Calculated properties

FeRhCoSi (F-43m, No. 216), -2% strain applied along the [001] axis
functional: hybrid DFT (HSE06)
volume: 12.3 Å³/atom